Simulation summary

| Crystal | Symmetry | Method | Volume per atom [Å³ per atom] |
|---|---|---|---|
| monoclinic GaInNAs | No. 8 | DFT-PBEsol | 18.6 |